When the H–H complex (H_i–H_i) in GaAs is calculated with HSE06, the binding energy (positive if they attract) (H_i(-1) + H_i(+1) → H_i–H_i(0)) is 2.25 eV.

When a vacancy of Si next to interstitial Li in diamond cubic Si in Fd-3m is calculated with HSE06 (remark: the atom fills the vacancy; the host may rearrange around v_Si(-2)), the binding energy (positive if they attract) (v_Si(-2) + Li_i(+1) → v_Si–Li_i(-1)) is 1.33 eV and the binding energy (positive if they attract) (v_Si(-2) + Li_i(+1) + e⁻ → v_Si–Li_i(-2)) is 1.51 eV.

When the C–K complex (C_O–K_i) in low quartz (SiO2) is calculated with HSE06, the binding energy (positive if they attract) (Fermi level at mid-gap) is 0.71 eV and the binding energy (positive if they attract) (between neutral defects) is 4.29 eV.

We ran HSE06 on the Al–Al complex (Al_Hf–Al_Hf) in polar orthorhombic HfO2 in Pca21, No. 29 and found that its binding energy (positive if they attract) (Al_Hf(-1) + Al_Hf(-1) → Al_Hf–Al_Hf(-2)) is 0.13 eV.

We ran r2SCAN on the La–H complex (La_Al–H_i) in alpha-Al2O3 (remark: the host may rearrange around La_Al–H_i(+3)) and found that its binding energy (positive if they attract) (La_Al(+2) + H_i(+1) → La_Al–H_i(+3)) is -0.31 eV.

When the Sr–H complex (Sr_La–H_i) in hexagonal La2O3 is calculated with r2SCAN, the binding energy (positive if they attract) (Sr_La(-1) + H_i(+1) → Sr_La–H_i(0)) is 0.28 eV and the binding energy (positive if they attract) (Sr_La(-1) + H_i(-1) → Sr_La–H_i(-2)) is -0.09 eV.

We ran r2SCAN on the S–N complex (S_N–N_i) in GaN and found that its binding energy (positive if they attract) (S_N(+1) + N_i(0) → S_N–N_i(+1)) is -0.72 eV and its binding energy (positive if they attract) (S_N(+1) + N_i(-1) → S_N–N_i(0)) is 0.69 eV.

When C on N's site next to Hf on Al's site in wurtzite AlN in P63mc is calculated with r2SCAN, the binding energy (positive if they attract) (C_N(0) + Hf_Al(+1) → C_N–Hf_Al(+1)) is 0.33 eV, the binding energy (positive if they attract) (C_N(-1) + Hf_Al(+1) → C_N–Hf_Al(0)) is 0.98 eV and the binding energy (positive if they attract) (C_N(-1) + Hf_Al(0) → C_N–Hf_Al(-1)) is 0.33 eV.

When the Si–Y complex (Si_Zr–Y_Zr) in monoclinic ZrO2 is calculated with HSE06 (remark: some electrons of Si_Zr–Y_Zr(-3) may be the host's own; some electrons of Si_Zr(-2) may be the host's own), the binding energy (positive if they attract) (Fermi level at the conduction band's bottom) is -0.13 eV.

We ran HSE06 on the Si–vacancy complex (Si_Ga–V_Ga) in InGaZnO4 in P2/m, No. 10 (compositionally ordered alloy) (remark: the host may rearrange around Si_Ga–v_Ga(+1); Si_Ga–v_Ga can rearrange into a lower defect; the host may rearrange around v_Ga(0); v_Ga can rearrange into a lower defect) and found that its binding energy (positive if they attract) (Fermi level at the valence band's top) is 0.74 eV.

When the P–O complex (P_Si–O_i) in β-Si3N4 is calculated with PBE0, the binding energy (positive if they attract) (P_Si(+1) + O_i(0) → P_Si–O_i(+1)) is -0.05 eV and the binding energy (positive if they attract) (P_Si(+1) + O_i(-1) → P_Si–O_i(0)) is 1.14 eV.

We ran r2SCAN on the Se–vacancy complex (Se_P–V_In) in InP (remark: Se_P–v_In can rearrange into a lower defect; v_In can rearrange into a lower defect) and found that its binding energy (positive if they attract) (Se_P(+1) + v_In(-1) → Se_P–v_In(0)) is 0.94 eV, its binding energy (positive if they attract) (Se_P(+1) + v_In(-2) → Se_P–v_In(-1)) is 1.17 eV and its binding energy (positive if they attract) (Se_P(+1) + v_In(-3) → Se_P–v_In(-2)) is 1.39 eV.

When Sr on Hf's site next to interstitial H in HfZrO4 in Pc (an ordered alloy) is calculated with PBE0 (remark: the host may rearrange around Sr_Hf–H_i(+2); the host may rearrange around Sr_Hf(+1)), the binding energy (positive if they attract) (Sr_Hf(+1) + H_i(+1) → Sr_Hf–H_i(+2)) is 0.21 eV.

When the As–vacancy complex (As_Si–V_Si) in 4H-SiC in P63mc, No. 186 is calculated with HSE06 (remark: As_Si–v_Si can rearrange into a lower defect; v_Si(-4) may not be converged; v_Si can rearrange into a lower defect), the binding energy (positive if they attract) (Fermi level at the conduction band's bottom) is 1.84 eV.

When Ag on Zn's site next to a vacancy of S in zinc-blende ZnS in F-43m is calculated with r2SCAN, the binding energy (positive if they attract) (Ag_Zn(-1) + v_S(+2) → Ag_Zn–v_S(+1)) is 1.26 eV and the binding energy (positive if they attract) (Ag_Zn(-1) + v_S(0) → Ag_Zn–v_S(-1)) is 1.56 eV.

When the N–vacancy complex (N_O–V_O) in MgO is calculated with PBE0, the binding energy (positive if they attract) (N_O(0) + v_O(+2) → N_O–v_O(+2)) is 0.27 eV, the binding energy (positive if they attract) (N_O(-1) + v_O(+2) → N_O–v_O(+1)) is 1.21 eV, the binding energy (positive if they attract) (N_O(-1) + v_O(+1) → N_O–v_O(0)) is 0.61 eV and the binding energy (positive if they attract) (N_O(-1) + v_O(0) → N_O–v_O(-1)) is 0.06 eV.